Within r²SCAN with HSE06 band edges, TaSi2 on top of Si(100), with F segregated at the interface (remark: this method failed its lab check) is found to have an electron barrier of 0.51 eV and a hole barrier of 0.60 eV.
Within r²SCAN+rVV10, Ga(010) in contact with 4H-type SiC(11−20) is found to have a spacing of 1.71 Å.
P4/mmm TiAl(110) on F-43m AlP(110) was studied in r²SCAN+rVV10, where its shortest distance across equals 2.42 Å and its interface dipole equals -0.37 eV.
the In0.125Ga0.875As0.9375P0.0625–Al0.6875Ga0.3125As0.75P0.25 heterointerface on a (110) GaAs substrate was studied in HSE06 with spin–orbit coupling, where its electron barrier from the first layer into the second equals 0.278 eV, its hole barrier from the first layer into the second equals 0.509 eV, its calculated first layer's gap equals 1.176 eV and its calculated second layer's gap equals 1.962 eV.
Se in place of Ge at the interface of NiGe(001) on Ge(001) (1.03×10¹⁴ per cm²) was studied in HSE06 hybrid DFT (remark: a nearly equal site gives another shift; the Fermi level reaches a band edge; a coarse k-mesh; an idealized interface; the same calculation in r2SCAN failed its lab check), where its shift of the electron barrier (doped less clean) equals -0.23 eV.
Within r²SCAN+rVV10, CaBr2(010) grown on PbTe(100) is found to have a work of separation of 0.18 J/m², a shortest distance across of 3.41 Å and an interface dipole of 0.07 eV.
Within r2SCAN meta-GGA, a W3Ir gate on a-HfO2 (remark: a learned potential made the glass; this method failed a lab check: effective work function on HfO₂) is found to have an effective work function of 4.027 eV.
S_Si substitutional impurity at the NiSi(010)∥Si(001) interface (2D concentration of 1.69×10¹⁴ atoms per cm²) was studied in r2SCAN meta-GGA (remark: a nearly equal site gives another shift; an idealized interface; this method failed its lab check), where its electron barrier equals 0.28 eV and its hole barrier equals 0.50 eV.
Within r²SCAN+rVV10 with HSE06 band edges, the HfMo2(111)/CaGe2O5(010) interface (remark: this method failed a lab check: a barrier's change between two metals on one substrate) is found to have an electron barrier of 0.26 eV and a hole barrier of 4.41 eV.
Pnnm PtO2(110) on P-4m2 HgCdTe2(001) [zincblende (100)] was studied in r²SCAN+rVV10 with HSE06 band edges, where its valence offset (film less substrate) equals -0.65 eV and its conduction offset (film less substrate) equals 1.03 eV.
Within r²SCAN+rVV10, PtSeTe on WTeSe is found to have a binding energy of 15.92 meV/Å², a spacing of 3.708 Å and an interface dipole of -0.053 eV.
Within r²SCAN+rVV10, Hf5Ge3(10-10) grown on PtAl(110) is found to have a work of separation of 3.93 J/m², a shortest distance across of 2.41 Å and a contact potential of -1.15 eV.